Computed values

[ωB97M-V without VV10//ωB97X-D3(BJ)] gaseous TaCl3(OiPr), name: trichloro(isopropoxo)tantalum: dipole moment = 4.07 D